Calculated properties

| Formula | Functional | Spin moment of Ce [μB] |
|---|---|---|
| C15 CePt₂ | DFT-PBE | 0.68 |